amorphous In-Ga-Zn-O (In:Ga:Zn = 1:3:6), O atom (neighbours Ga at 1.85 Å (which has 4 O), Zn at 1.93 Å (4 O), Zn at 1.99 Å (4 O), Zn at 2.13 Å (4 O)), defect-free, quenched sample 4, 1 eV broadening, energy scale calibrated to ZnO's measured peak by r2SCAN with a full core hole (remark: such values missed their lab check; a learned potential made the glass) → O K-edge absorption threshold (taken at a cross-section of 0.25 Mb) 532.86 eV, O K-edge absorption centroid position in the 528–548 eV window 538.56 eV, energy of the 1st of 2 peaks in the oxygen K-edge X-ray absorption spectrum 535.3 eV, absorption peak position E_peak at the O K edge (peak 2 of 2) 537.3 eV
amorphous In2O3, O atom (neighbours In at 2.04 Å (which has 4 O), In at 2.08 Å (6 O), In at 2.15 Å (5 O); 2.31 Å from the defect) at an O vacancy (charge 0; the missing O was bonded to 4 In; nearest metals In at 1.8 Å, In at 2.0 Å, In at 2.6 Å, In at 3.0 Å and In at 3.7 Å), 1 eV broadening, energy scale calibrated to ZnO's measured peak by r2SCAN with half a core hole (remark: such values missed their lab check; a learned potential made the glass; it may ionize in a larger cell) → O K-edge absorption threshold (taken at a cross-section of 0.25 Mb) 530.73 eV, O K-edge absorption centroid position in the 528–548 eV window 538.22 eV, energy of the 1st of 4 peaks in the oxygen K-edge X-ray absorption spectrum 532.9 eV, absorption peak position E_peak at the O K edge (peak 2 of 4) 534.5 eV, O K-edge photoabsorption peak location (no. 3 of 4) 537.3 eV, energy position of peak 4 of 4 in the O K-edge X-ray absorption near-edge structure 539.6 eV